| crystal | symmetry | system | method | calculated largest energy gap near the Fermi level [eV] | calculated occupied-unoccupied gap [eV] |
|---|---|---|---|---|---|
| CdHg2S3 | I-4m2 | neutral S vacancy (next to 2 Cd and 2 Hg), 30-atom cell | DFT-HSE06 | 1.605 | 1.605 |